bare Si(001)-2×1 surface with one Sb atom buried just below the reaction site, reaction SiH4(g) → SiH3* + H* (dissociative adsorption) at the two atoms of one dimer (bare Si and bare Si), 2.36 nm² cell / transition-state theory on rev-vdW-DF2//r2SCAN+rVV10 (remark: r2SCAN+rVV10 missed its lab check on barriers; a barrierless path may exist; its electronic state is in doubt) / log10 of the reaction rate per free site in s⁻¹ from the gas at 1 Torr and 400 °C: 1.7 / log10 of the reaction rate per free site in s⁻¹ from the gas at 1 Torr and 600 °C: 2.1 / log10 of the reaction rate per free site in s⁻¹ from the gas at 1 Torr and 800 °C: 2.3 / log10 of the reaction rate per free site in s⁻¹ from the gas at 1 Torr and 1000 °C: 2.5 / log10 of the surface reaction rate constant in s⁻¹, starting from the adsorbed state, at 400 °C: 9.1 / log10 of the surface reaction rate constant in s⁻¹, starting from the adsorbed state, at 600 °C: 9.7
Cl-terminated Si(001)-(2×1), reaction H(g) + Cl* → HCl(g) (abstraction by a radical) at a surface Si atom, 2.36 nm² cell / transition-state theory on RPBE//r2SCAN+rVV10 (remark: r2SCAN+rVV10 missed its lab check on barriers) / log10 of the reaction rate per free site in s⁻¹ from the gas at 1 Torr and 400 °C: 3.9 / log10 of the reaction rate per free site in s⁻¹ from the gas at 1 Torr and 600 °C: 4.4 / log10 of the reaction rate per free site in s⁻¹ from the gas at 1 Torr and 800 °C: 4.7 / log10 of the reaction rate per free site in s⁻¹ from the gas at 1 Torr and 1000 °C: 5.0
clean Si0.5Ge0.5(001) surface with (2×1) periodicity, reaction PH3(g) → PH2* + H* (dissociative adsorption) at the two atoms of one dimer (bare Si and bare Si), 2.46 nm² cell / transition-state theory on RPBE//r2SCAN+rVV10 (remark: r2SCAN+rVV10 missed its lab check on barriers; one random arrangement of the alloy) / log10 of the reaction rate per free site in s⁻¹ from the gas at 1 Torr and 400 °C: 1.5 / log10 of the reaction rate per free site in s⁻¹ from the gas at 1 Torr and 600 °C: 1.7 / log10 of the reaction rate per free site in s⁻¹ from the gas at 1 Torr and 800 °C: 1.9 / log10 of the reaction rate per free site in s⁻¹ from the gas at 1 Torr and 1000 °C: 2.0 / log10 of the surface reaction rate constant in s⁻¹, starting from the adsorbed state, at 400 °C: 7.0 / log10 of the surface reaction rate constant in s⁻¹, starting from the adsorbed state, at 600 °C: 8.3
β-Si3N4(0001) with surface densities of 6.0 NH2/nm² and 6.0 NH/nm², etch step (*N)2(*NH)SiF + H2O(g) → (*N)(*NH)SiF(OH) + *NH (H2O breaking the Si-N back bond (to *N)), 1.50 nm² cell / transition-state theory on rev-vdW-DF2//r2SCAN+rVV10 (remark: r2SCAN+rVV10 missed its lab check on barriers; a lower path may exist) / log10 of the reaction rate per free site (s⁻¹) from the gas at 1 Torr and 25 °C: -32.6 / log10 of the reaction rate per free site (s⁻¹) from the gas at 1 Torr and 250 °C: -17.9 / log10 of the reaction rate per free site (s⁻¹) from the gas at 1 Torr and 600 °C: -10.0 / log10 of the surface reaction rate constant in s⁻¹ at 25 °C, from the adsorbed state: -28.8 / log10 of the surface reaction rate constant in s⁻¹ at 250 °C, from the adsorbed state: -11.7 / log10 of the surface reaction rate constant in s⁻¹ at 600 °C, from the adsorbed state: -2.6
α-cristobalite SiO2(101) surface with 4.9 single silanols/nm², etch step (*O)3SiH + HCl(g) → (*O)3SiCl + H2(g) (HCl replacing H), 1.63 nm² cell / transition-state theory on HSE06-D3(BJ)//r2SCAN+rVV10 (remark: r2SCAN+rVV10 missed its lab check on barriers) / log10 of the reaction rate per free site in s⁻¹ from the gas phase at 1 Torr and 25 °C: -19.9 / log10 of the reaction rate per free site in s⁻¹ from the gas phase at 1 Torr and 250 °C: -10.3 / log10 of the reaction rate per free site in s⁻¹ from the gas phase at 1 Torr and 600 °C: -5.0 / log10 k (k in s⁻¹, reaction from the adsorbed state, 25 °C): -17.8 / log10 k (k in s⁻¹, reaction from the adsorbed state, 250 °C): -4.9 / log10 k (k in s⁻¹, reaction from the adsorbed state, 600 °C): 2.0
clean GaAs(110), reaction AsH3(g) → AsH2* + H* (dissociative adsorption; AsH2 goes to the Ga atom and H to the As atom) at two top atoms that surface each other across a trough (bare Ga and bare As), 1.35 nm² cell / transition-state theory on r2SCAN+rVV10 (remark: this method missed its lab check on barriers) / log10 of the reaction rate per free site in s⁻¹ from the gas at 1 Torr and 400 °C: 3.8 / log10 of the reaction rate per free site in s⁻¹ from the gas at 1 Torr and 550 °C: 3.6 / log10 of the reaction rate per free site in s⁻¹ from the gas at 1 Torr and 700 °C: 3.5 / log10 of the surface reaction rate constant in s⁻¹, starting from the adsorbed state, at 400 °C: 9.6 / log10 of the surface reaction rate constant in s⁻¹, starting from the adsorbed state, at 550 °C: 10.1 / log10 of the surface reaction rate constant in s⁻¹, starting from the adsorbed state, at 700 °C: 10.4
H-terminated InP(001)-(2×2), reaction GaCH3(g) + H* → GaH(CH3)* (insertion in a surface bond) at a surface P atom, one H on each dimer, 1.39 nm² cell / transition-state theory on rev-vdW-DF2//r2SCAN+rVV10 (remark: not checked against measurements) / log10 of the reaction rate per free site in s⁻¹ from the gas at 1 Torr and 400 °C: 4.1 / log10 of the reaction rate per free site in s⁻¹ from the gas at 1 Torr and 550 °C: 3.8 / log10 of the reaction rate per free site in s⁻¹ from the gas at 1 Torr and 700 °C: 3.6 / log10 of the surface reaction rate constant in s⁻¹, starting from the adsorbed state, at 400 °C: 10.2 / log10 of the surface reaction rate constant in s⁻¹, starting from the adsorbed state, at 550 °C: 10.6 / log10 of the surface reaction rate constant in s⁻¹, starting from the adsorbed state, at 700 °C: 10.9
otherwise H-saturated Ge(001)(2×1), reaction SbH3(g) → SbH2* + H* (dissociative adsorption) at the two atoms of one dimer (bare Ge and bare Ge), 2.56 nm² cell / transition-state theory on RPBE//r2SCAN+rVV10 (remark: r2SCAN+rVV10 missed its lab check on barriers) / log10 of the reaction rate per free site in s⁻¹ from the gas at 1 Torr and 300 °C: -0.5 / log10 of the reaction rate per free site in s⁻¹ from the gas at 1 Torr and 400 °C: -0.1 / log10 of the reaction rate per free site in s⁻¹ from the gas at 1 Torr and 500 °C: 0.2 / log10 of the surface reaction rate constant in s⁻¹, starting from the adsorbed state, at 300 °C: 8.6
H-terminated GaP(001)-(2×2), reaction SiH4(g) + H* → SiH3* + H2(g) (exchange with a surface group; the molecule's H atom bonds to the surface group's H atom, and the rest of the molecule stays on the surface) at a surface P atom, one H on each dimer, 1.18 nm² cell / transition-state theory on r2SCAN+rVV10 (remark: not checked against measurements) / log10 of the reaction rate per free site in s⁻¹ from the gas at 1 Torr and 400 °C: -5.8 / log10 of the reaction rate per free site in s⁻¹ from the gas at 1 Torr and 550 °C: -4.1 / log10 of the reaction rate per free site in s⁻¹ from the gas at 1 Torr and 700 °C: -2.9 / log10 of the surface reaction rate constant in s⁻¹, starting from the adsorbed state, at 400 °C: 1.5
otherwise H-saturated Si(001)(2×1), reaction Si2H6(g) → SiH3* + SiH3* (dissociative adsorption; SiH3 goes to the As atom and SiH3 to the Si atom) at the two atoms of one dimer (bare Si and bare As), 2.36 nm² cell / transition-state theory on HSE06-D3(BJ)//r2SCAN+rVV10 (remark: r2SCAN+rVV10 missed its lab check on barriers) / log10 of the reaction rate per free site in s⁻¹ from the gas at 1 Torr and 400 °C: 2.3 / log10 of the reaction rate per free site in s⁻¹ from the gas at 1 Torr and 600 °C: 2.4 / log10 of the reaction rate per free site in s⁻¹ from the gas at 1 Torr and 800 °C: 2.5 / log10 of the reaction rate per free site in s⁻¹ from the gas at 1 Torr and 1000 °C: 2.6 / log10 of the surface reaction rate constant in s⁻¹, starting from the adsorbed state, at 400 °C: 8.8 / log10 of the surface reaction rate constant in s⁻¹, starting from the adsorbed state, at 600 °C: 9.7
OH-covered wurtzite ZnO(0001) with 5.6 bridging OH groups per nm², reaction O-ZnEt* + N2O → O-Zn(OEt)* + N2 (oxidant's insertion; following O-H* + ZnEt2 → O-ZnEt* + C2H6; the grafted Zn is bonded to one O and one OH of the surface), 1.08 nm² cell / transition-state theory on RPBE//r2SCAN+rVV10 (remark: not checked against measurements; a structure isn't fully relaxed; the polar slab has an unscreened field) / log10 of the reaction rate per free site in s⁻¹ from the gas at 1 Torr and 100 °C: -20.0 / log10 of the reaction rate per free site in s⁻¹ from the gas at 1 Torr and 200 °C: -15.1 / log10 of the reaction rate per free site in s⁻¹ from the gas at 1 Torr and 300 °C: -11.8 / log10 of the reaction rate per free site in s⁻¹ from the gas at 1 Torr and 400 °C: -9.5
Cl-terminated Si(001)-(2×1) with one subsurface C atom directly below the reaction site, reaction SiCl2(g) + Cl* → SiCl3* (insertion in a surface bond) at a surface Si atom, 2.36 nm² cell / transition-state theory on RPBE//r2SCAN+rVV10 (remark: not checked against measurements) / log10 of the reaction rate per free site in s⁻¹ from the gas at 1 Torr and 400 °C: -7.3 / log10 of the reaction rate per free site in s⁻¹ from the gas at 1 Torr and 600 °C: -5.3 / log10 of the reaction rate per free site in s⁻¹ from the gas at 1 Torr and 800 °C: -4.1 / log10 of the reaction rate per free site in s⁻¹ from the gas at 1 Torr and 1000 °C: -3.2
hydroxylated (0001) surface of α-Al2O3 with a bridging OH density of 15.3 nm⁻², reaction O-AlMe2* + H2O → O-AlMe(OH)* + CH4 (co-reactant's ligand exchange; following O-H* + AlMe3 → O-AlMe2* + CH4; the grafted Al is bonded to one O and one OH of the surface), 1.37 nm² cell / transition-state theory on RPBE//r2SCAN+rVV10 (remark: r2SCAN+rVV10 missed its lab check on barriers) / log10 of the reaction rate per free site in s⁻¹ from the gas at 1 Torr and 100 °C: -4.6 / log10 of the reaction rate per free site in s⁻¹ from the gas at 1 Torr and 200 °C: -3.4 / log10 of the reaction rate per free site in s⁻¹ from the gas at 1 Torr and 300 °C: -2.5 / log10 of the reaction rate per free site in s⁻¹ from the gas at 1 Torr and 400 °C: -1.9 / log10 of the surface reaction rate constant in s⁻¹, starting from the adsorbed state, at 100 °C: 2.8 / log10 of the surface reaction rate constant in s⁻¹, starting from the adsorbed state, at 200 °C: 4.7